We ran r2SCAN+rVV10 on monoclinic (P21/c) HfO2 with La on 12.5% of the cation sites, Si on 6.25% of the cation sites and compensating vacancies on 3.12% of the O sites (stress-free, one quasi-random Hf26La4Si2O62 cell) (remark: a more distorted form of the stress-free monoclinic phase is lower) and found that its mean static dielectric constant at fixed strain is 17.9, its smallest principal component of the clamped static dielectric tensor is 15.9, its intermediate principal static dielectric constant at constant strain is 17.6 and its greatest principal value of the static relative permittivity tensor at zero strain change is 20.2.
We ran DD-PBE0 on HSE06 geometries on titanium at the yttrium position in C-type Y2O3 (charge +2, spin 1/2, on the Y site with 6 O at a mean 2.28 Å, about C1 symmetry, nucleus: O with 4 Y at 2.21 to 2.38 Å, 2.75 Å from the atom with the most spin) (remark: the sign means little, as η is near 1) and found that its ¹⁷O quadrupole coupling constant is -1.13 MHz.